DFT results

Q: What does PBEsol give for the (010) surface of orthorhombic MoPt2 (space group Immm) (t_film = 9.8 Å)?
A: The average distance from each atom to its closest neighbor is 2.695 Å, the vertical distance between the film's topmost and bottommost nuclei is 7.806 Å and the shortest interatomic distance is 2.664 Å.

Q: What does PBEsol give for the (11-20) surface of hexagonal ZrBeSi (space group P63/mmc) (t_film = 3.7 Å)?
A: The average distance from each atom to its closest neighbor is 2.340 Å, the vertical distance between the film's topmost and bottommost nuclei is 2.009 Å and the shortest interatomic distance is 2.204 Å.

Task: estimate the PBEsol result for the (111) surface of L12 TiCo3 (space group Pm-3m) (8.2 Å film).
Answer: average distance from each atom to its closest neighbor 2.452 Å, vertical distance between the film's topmost and bottommost nuclei 6.140 Å and shortest interatomic distance 2.439 Å

Q: What does LDA give for the (001) surface of CaGe (space group Cmcm) (7.9 Å film)?
A: The average distance from each atom to its closest neighbor is 2.778 Å, the vertical distance between the film's topmost and bottommost nuclei is 6.229 Å and the shortest interatomic distance is 2.472 Å.

Task: estimate the PBE result for the (010) surface of orthorhombic Ta3CN2 (space group Ama2) (t_film = 9.1 Å).
Answer: average distance from each atom to its closest neighbor 2.048 Å, vertical distance between the film's topmost and bottommost nuclei 8.108 Å and shortest interatomic distance 1.960 Å

Task: estimate the PBEsol result for the (010) surface of orthorhombic tantalum pentoxide (space group Cmmm) (t_film = 6.5 Å).
Answer: average distance from each atom to its closest neighbor 1.926 Å, vertical distance between the film's topmost and bottommost nuclei 4.522 Å and shortest interatomic distance 1.879 Å

Q: What does rev-vdW-DF2 give for a two-dimensional (2D) nanosheet of rhombohedral GeBi2SeTe3 (space group R3m) (2L)?
A: The average distance from each atom to its closest neighbor is 2.976 Å, the thickness between the outermost atoms is 24.51 Å and the average spacing between adjacent layers is 13.45 Å.

Q: What does PBE give for the (010) surface of orthorhombic TiNbGe4 (space group Amm2) (t_film = 3.7 Å)?
A: The average distance from each atom to its closest neighbor is 2.620 Å, the vertical distance between the film's topmost and bottommost nuclei is 3.576 Å and the shortest interatomic distance is 2.548 Å.

Q: What does PBE give for the (11-20) surface of rhombohedral PbCdSeTe (space group R3m) (t_film = 8.7 Å)?
A: The average distance from each atom to its closest neighbor is 2.702 Å, the vertical distance between the film's topmost and bottommost nuclei is 7.912 Å and the shortest interatomic distance is 2.574 Å.

Q: What does PBE give for the (100) surface of tetragonal Cr3GeN (space group P-421m) (t_film = 10.6 Å) (remark: doubtful)?
A: The average distance from each atom to its closest neighbor is 2.008 Å, the vertical distance between the film's topmost and bottommost nuclei is 9.249 Å and the shortest interatomic distance is 1.802 Å.

Task: estimate the PBE result for the (001) surface of orthorhombic Bi2Se3 (space group Pnma) (17.1 Å film).
Answer: average distance from each atom to its closest neighbor 2.779 Å, vertical distance between the film's topmost and bottommost nuclei 15.93 Å and shortest interatomic distance 2.692 Å

Q: What does PBE+D3(BJ) give for a two-dimensional (2D) nanosheet of monoclinic silver tetrachloroaluminate (space group C2/m) (2L)?
A: The average distance from each atom to its closest neighbor is 2.388 Å, the thickness between the outermost atoms is 8.437 Å and the average spacing between adjacent layers is 5.680 Å.

Q: What does PBEsol give for a (100) film of GeTe (about 12 Å thick, with Cd for the outermost Ge)?
A: The average distance from each atom to its closest neighbor is 2.873 Å, the thickness between the outermost atoms is 9.275 Å and the nearest-neighbor distance between a substituted site and the rest of the film is 2.863 Å.

Q: What does PBE give for the (11-20) surface of rhombohedral Ti4CN3 (space group R-3m) (t_film = 4.5 Å)?
A: The average distance from each atom to its closest neighbor is 2.066 Å, the vertical distance between the film's topmost and bottommost nuclei is 3.158 Å and the shortest interatomic distance is 2.022 Å.

Q: What does PBE give for the (110) surface of zinc blende ZnS (space group F-43m) (t_film = 9.6 Å)?
A: The average distance from each atom to its closest neighbor is 2.311 Å, the vertical distance between the film's topmost and bottommost nuclei is 7.956 Å and the shortest interatomic distance is 2.275 Å.

Task: estimate the r2SCAN result for the (100) surface of tetragonal LaCo2Ge2 (space group I4/mmm) (t_film = 8.0 Å).
Answer: average distance from each atom to its closest neighbor 2.428 Å, vertical distance between the film's topmost and bottommost nuclei 6.416 Å and shortest interatomic distance 2.253 Å